Computed values

PET-OMat-S+D3(BJ) (machine-learned potential) predicts that ordered As₂S₁.₅Se₁.₅ (Cm) has a cell volume per atom of 22.0 Å³/atom.

PBEsol gives TaNbV2O10 (P1) a cell volume per atom of 12.9 Å³/atom.

LDA predicts that Al6 As3 N2 P1 (P31m) has a cell volume per atom of 17.1 Å³/atom.

PBE+D3(BJ) gives Hf1 Se2 Sn1 Te2 (Pm) a cell volume per atom of 28.4 Å³/atom.

PET-OMAD-S (machine-learned potential) predicts that ordered Sn₁.₅Si₁.₅N₄ (Pm) has a cell volume per atom of 13.2 Å³/atom.

MACE-MPA-0 (machine-learned potential) gives ZrSiGe2O8 (P2/m) a cell volume per atom of 10.1 Å³/atom.

PBE predicts that ordered Na₀.₂₅Li₀.₇₅F (Pm3̄m) has a cell volume per atom of 9.8 Å³/atom.

MACE-MPA-0 (machine-learned potential) predicts that Ga2Al3P5 (Cm) has a cell volume per atom of 20.8 Å³/atom.

PET-OMAD-S (machine-learned potential) predicts that ordered Cs₂Sn₀.₅Ge₀.₅I₅.₅Cl₀.₅ (Cm) has a cell volume per atom of 40.9 Å³/atom.

PBEsol gives LiAg3Se2 (C2/m) a cell volume per atom of 19.9 Å³/atom.

r2SCAN gives Pt1 Y2 Zn1 (P4/mmm) a cell volume per atom of 21.9 Å³/atom.

LDA+U predicts that ordered Hf₀.₂₅Zr₀.₂₅Ti₀.₅O₂ (P4̄m2) has a cell volume per atom of 10.1 Å³/atom.

PET-OMat-S (machine-learned potential) predicts that Ba1 Pb1 S2 (P2₁/c) has a cell volume per atom of 31.9 Å³/atom.

r2SCAN+D3(BJ)-ATM predicts that Hf2 Se6 Zr1 (R3̄) has a cell volume per atom of 25.6 Å³/atom.

PBE predicts that Al1 Fe1 La2 O6 (R3̄) (remark: not the ground state) has a cell volume per atom of 11.8 Å³/atom.

PBE gives B3 N1 P2 (Cmc2₁) a cell volume per atom of 9.6 Å³/atom.